Task: estimate the r²SCAN result for La2PtAl6Ge4 [R-3m].
Answer: ε_2^inter(0.5 eV) 10, ε_2^inter(0.75 eV) 16, ε_2^inter(1 eV) 18, ε_2^inter(1.25 eV) 15, ε_2^inter(1.5 eV) 15 and ε_2^inter(2 eV) 22

Task: estimate the r²SCAN result for Rh2Pt3Cu [P4/mmm, #123].
Answer: lightness in the CIE L*a*b* color space 89, redness (a*) 0.00, CIE 1976 b* coordinate 3 and CIE 1976 a,b chroma 3

Q: What does r2SCAN+U give for Mg5CoO6 [C2/m, #12]?
A: The EFG V_zz (Co) is 10.6 ×10²¹ V/m², the EFG asymmetry (Co) is 0.07, the magnitude of e²qQ/h at the Co site is 108 MHz and the highest pure quadrupole resonance frequency of cobalt is 23.1 MHz.

Q: What does r2SCAN shifted to the HSE06 gap give for Ca5As2OS [Cmc21, #36]?
A: The long-wavelength limit of the optical refractive index n_∞ is 2.52, the high-frequency dielectric constant is 6.35, the refractive index at 589 nm is 2.84, the birefringence in the long-wavelength limit is 0.058, the Δn at 589 nm is 0.176 and the threshold energy for direct absorption of 1 per micrometer is 1.94 eV.

Task: estimate the r²SCAN result for LaYAgIn [F-43m, #216].
Answer: heat of formation -0.46 eV atom⁻¹

Q: What does r2SCAN+U give for CuMnIrO6 [C2/c, #15]?
A: The elastic constant C11 is 335 GPa, the elastic constant C12 is 116 GPa, the elastic constant C13 is 89.7 GPa, the elastic constant C22 is 290 GPa, the elastic constant C23 is 84.6 GPa and the elastic constant C33 is 182 GPa.

Q: What does r2SCAN+rVV10 give for C12H12Cl2N2O3 [P-1, #2]?
A: The minimum C–Cl interatomic distance is 1.74 Å.

Task: estimate the r²SCAN result for YCuBN [P4/nmm].
Answer: ε_2^inter(0.5 eV) 15, ε_2^inter(0.75 eV) 19, ε_2^inter(1 eV) 22, ε_2^inter(1.25 eV) 13, ε_2^inter(1.5 eV) 8.9 and ε_2^inter(2 eV) 5.0

Task: estimate the r²SCAN result for ScPt4Zn3 [I4/mmm, #139].
Answer: reflectivity (450 nm) 55 %, reflectivity (550 nm) 57 %, reflectivity (633 nm) 57 % and reflectivity (650 nm) 58 %

Task: estimate the r²SCAN result for MoRh6Zn5 [Cmmm, #65].
Answer: ε_2^inter(0.5 eV) 58, ε_2^inter(0.75 eV) 46, ε_2^inter(1 eV) 35, ε_2^inter(1.25 eV) 31, ε_2^inter(1.5 eV) 29 and ε_2^inter(2 eV) 32

Q: What does r²SCAN give for Cu2CdSiSe2S2 [Fmm2, #42]?
A: The b-axis hole effective mass is 0.93 m_0, the effective mass of holes in the a direction is 0.93 m_0 and the hole eff. mass (c direction) is 1.1 m_0.

Task: estimate the r²SCAN result for Y6SbP2S3 [C2/m].
Answer: modulus of rigidity 55.9 GPa, E 138 GPa, lateral contraction ratio ν 0.23, mass per unit volume 4.84 g cm⁻³, bulk modulus (K) 84.8 GPa and universal elastic anisotropy (A_U) 0.61